| Compound | Case | Theory | Magnetization integrated over the atomic spheres of the H at 1.94 fs [μ_B] | Magnetization integrated over the atomic spheres of the H at 4.11 fs [μ_B] | Magnetization integrated over the atomic spheres of the H at 6.85 fs [μ_B] | Magnetization integrated over the atomic spheres of the H at 11.13 fs [μ_B] | Magnetization integrated over the atomic spheres of the H at 17.61 fs [μ_B] | Magnetization integrated over the atomic spheres of the H at 29.04 fs [μ_B] |
|---|---|---|---|---|---|---|---|---|
| Si(111) with an on-top H monolayer (one per top Si) plus an additional 5.2 HCl per nm² | recoil ejection of H from the surface, 1.15 nm² slab at 0 K, H launched at 4.203 eV along the outward normal from 2.27 Å below the top atom, 1 bond to substrate Si, single run | r2SCAN molecular dynamics | 0.00 | 0.00 | 0.00 | 0.32 | 0.35 | 0.35 |